Calculated properties

crystal; case; theory; remark; result
the reaction dmbd* → CH3C(CH)C(CH2)CH3* + H* on Ru/Si-terminated CsCl-type RuSi(110); dmbd: 2,3-dimethylbutadiene; harmonic transition-state theory on RPBE//rev-vdW-DF2; -; "log10 of the forward rate constant in s⁻¹ (200 °C) 0.0; log10 of the forward rate constant in s⁻¹ (300 °C) 2.3; log10 of the forward rate constant in s⁻¹ (400 °C) 3.9; log10 of the backward rate constant in s⁻¹ (300 °C, per site at unit coverages) 5.1; log10 of the reaction probability per collision from the gas (300 °C) -18.0"
H-transfer step from adsorbed CH₃C(CH₂)C(CH₃)CH₂O to the Ru(101̄5) surface, CH₃C(CH₂)C(CH₃)CH₂O* → CH₃C(CH₂)C(CH₃)CHO* + H*; -; harmonic transition-state theory on r2SCAN+rVV10//rev-vdW-DF2; the same calculation in rev-vdW-DF2 missed its lab check on barriers; "log10 of the forward rate constant in s⁻¹ (200 °C) 7.0; log10 of the forward rate constant in s⁻¹ (300 °C) 8.1; log10 of the forward rate constant in s⁻¹ (400 °C) 8.9; log10 of the backward rate constant in s⁻¹ (300 °C, per site at unit coverages) -0.9"
reaction H2O* + O* → 2 OH* on Ni/Si-terminated NiSi(010) (axes b < a < c); -; harmonic transition-state theory on r2SCAN+rVV10//rev-vdW-DF2; the same calculation in rev-vdW-DF2 missed its lab check on barriers; "log10 of the forward rate constant in s⁻¹ (200 °C, per site at unit coverages) 10.9; log10 of the forward rate constant in s⁻¹ (300 °C, per site at unit coverages) 11.1; log10 of the forward rate constant in s⁻¹ (400 °C, per site at unit coverages) 11.3; log10 of the backward rate constant in s⁻¹ (300 °C, per site at unit coverages) 4.4"
C₂H₂* → 2 CH* on the Si-terminated (112) surface of tetragonal MoSi₂; -; harmonic transition-state theory on optB88-vdW//rev-vdW-DF2; "the same calculation in rev-vdW-DF2 missed its lab check on barriers; the surface itself rearranges"; "log10 of the forward rate constant in s⁻¹ (200 °C) 2.3; log10 of the forward rate constant in s⁻¹ (300 °C) 4.2; log10 of the forward rate constant in s⁻¹ (400 °C) 5.6; log10 of the backward rate constant in s⁻¹ (300 °C, per site at unit coverages) -1.7; log10 of the reaction probability per collision from the gas (300 °C) 0.0"
CHNH* → CH* + NH* on Al-terminated γ-TiAl(110); -; harmonic transition-state theory on r2SCAN+rVV10//rev-vdW-DF2; "the same calculation in rev-vdW-DF2 missed its lab check on barriers; the slab's lower magnetic state isn't used"; "log10 of the forward rate constant in s⁻¹ (200 °C) 10.0; log10 of the forward rate constant in s⁻¹ (300 °C) 10.6; log10 of the forward rate constant in s⁻¹ (400 °C) 11.1; log10 of the backward rate constant in s⁻¹ (300 °C, per site at unit coverages) -3.5"
the reaction CH2N* → HCN* + H* on Si-terminated tetragonal WSi2(112); -; harmonic transition-state theory on rev-vdW-DF2; "this method missed its lab check on barriers; the barrier may be too low, as DFT didn't follow the whole path"; "log10 of the forward rate constant in s⁻¹ (200 °C) 1.0; log10 of the forward rate constant in s⁻¹ (300 °C) 3.1; log10 of the forward rate constant in s⁻¹ (400 °C) 4.7"
the reaction Nb(CH3O)5* + H* → Nb(CH3O)4* + CH3OH* on Si-terminated NbSi2(10-12); -; harmonic transition-state theory on rev-vdW-DF2; "this method missed its lab check on barriers; the barrier may be far too high, as the path may not begin at the reactant's lowest pose"; "log10 of the forward rate constant in s⁻¹ (200 °C, per site at unit coverages) -0.5; log10 of the forward rate constant in s⁻¹ (300 °C, per site at unit coverages) 2.1; log10 of the forward rate constant in s⁻¹ (400 °C, per site at unit coverages) 3.9; log10 of the backward rate constant in s⁻¹ (300 °C, per site at unit coverages) 8.7"
reaction Ir(CH3C(O)CHC(CH2)O)(acac)* → Ir(acac)* + CH3C(O)CHC(CH2)O* on Si-terminated IrSi(011) (axes b < a < c); acac: acetylacetonate; harmonic transition-state theory on RPBE//rev-vdW-DF2; "the barrier may be too low, as DFT didn't follow the whole path; the barrier may be far too high, as the path may not begin at the reactant's lowest pose"; "log10 of the forward rate constant in s⁻¹ (200 °C) 11.3; log10 of the forward rate constant in s⁻¹ (300 °C) 11.9; log10 of the forward rate constant in s⁻¹ (400 °C) 12.4; log10 of the backward rate constant in s⁻¹ (300 °C, per site at unit coverages) 6.0"